Sc$_2$PtAg [#123]
functional: r²SCAN
formation energy: -0.83 eV/atom

AcSCl [F-43m], +1% biaxial strain in the (111) plane
functional: r2SCAN+D4
lowest optical phonon at the zone centre (negative if imaginary): 150.1 cm⁻¹
mean electronic relative permittivity: 4.331
long-wavelength refractive index (mean over directions): 2.081
birefringence (extraordinary less ordinary index): 0.001